the loss of H⁺ from [TaF(OH)5]⁻ to give [TaOF(OH)4]²⁻ in aqueous solution was studied in r2SCAN-D4/SMD//B3LYP-D4 with 12 explicit outer waters (remark: the same calculation in ωB97M-V/SMD missed its lab check; the method's mean absolute error on like measurements is 2.6 log units), where its −log Ka at 25 °C equals 4.8. Within ωB97M-V/C-PCM//B3LYP-D4 with no outer waters and a literature proton hydration energy, the reaction [Zn(C4H4O6)(H2O)5](aq) ⇌ [Zn(C4H4O6)(OH)(H2O)3]⁻(aq) + H2O + H⁺(aq) (ligand, in any protonation state: L-tartrate) (remark: the same calculation in ωB97M-V/SMD missed its lab check) is found to have a −log Ka at 25 °C of 11.6. Within ωB97M-V/SMD//B3LYP-D4 with no outer waters and a literature proton hydration energy, the reaction [In(C3H4N2)(H2O)5]³⁺ ⇌ [In(C3H4N2)(OH)(H2O)4]²⁺ + H⁺ in aqueous solution (ligand, in any protonation state: imidazole) (remark: this method missed its lab check; the method's mean absolute error on like measurements is 4.1 log units) is found to have a −log Ka at 25 °C of -0.7 and a standard Gibbs free energy of reaction at 25 °C of -4.2 kJ/mol. the aqueous equilibrium C7H4NO4⁻ ⇌ C7H3NO4²⁻ + H⁺ (ligand, in any protonation state: dipicolinate) was studied in ωB97M-V/C-PCM//B3LYP-D4 with no outer waters and a literature proton hydration energy (remark: the same calculation in ωB97M-V/SMD missed its lab check), where its −log Ka at 25 °C equals 11.2. the loss of H⁺ from [NbF5(OH)]⁻ to give [NbOF5]²⁻ in aqueous solution was studied in ωB97M-V/SMD//B3LYP-D4 with 12 explicit outer waters plus a DLPNO-CCSD(T) correction found without them (remark: the same calculation in ωB97M-V/SMD missed its lab check; the method's mean absolute error on like measurements is 1.9 log units), where its −log Ka at 25 °C equals -2.7. Within LC-ωPBE-D3(BJ)/SMD//B3LYP-D4 with no outer waters and a literature proton hydration energy, the deprotonation of [Ge(C6H4O2)(OH)2(H2O)] to [Ge(C6H4O2)(OH)3]⁻ and H⁺ in aqueous solution (ligand, in any protonation state: catecholate) (remark: the same calculation in ωB97M-V/SMD missed its lab check; the method's mean absolute error on like measurements is 4.1 log units) is found to have a −log Ka at 25 °C of 2.3. Within ωB97M-V/SMD//B3LYP-D4 with no outer waters and a literature proton hydration energy, the deprotonation of [Sb(C2O4)(OH)(H2O)] to [Sb(C2O4)(OH)2]⁻ and H⁺ in aqueous solution (ligand, in any protonation state: oxalate) (remark: this method missed its lab check; the method's mean absolute error on like measurements is 4.1 log units) is found to have a −log Ka at 25 °C of 0.9 and a standard Gibbs free energy of reaction at 25 °C of 5.0 kJ/mol. Within r2SCAN-D4/SMD//B3LYP-D4 with no outer waters and a literature proton hydration energy, the loss of H⁺ from [WO2(C6H6O7)(OH)]⁻ to give [WO2(C6H5O7)(OH)]²⁻ in aqueous solution (ligand, in any protonation state: citrate) (remark: the same calculation in ωB97M-V/SMD missed its lab check; the method's mean absolute error on like measurements is 4.0 log units) is found to have a −log Ka at 25 °C of -0.5.